Computed values

Compound & System & Functional & Remark & C_Q(⁷¹Ga) [MHz] \\
\hline
amorphous InGaZnO4 & Ga atom (bonded to 4 O; 3.92 Å from the defect) at an O vacancy (charge 0; the missing O was bonded to 3 In and 1 Ga; nearest metals Ga at 1.4 Å, In at 1.9 Å, In at 2.2 Å, In at 2.6 Å and Ga at 3.4 Å) & LAK on r²SCAN geometries & such values missed their lab check; a learned potential made the glass & 23.1 \\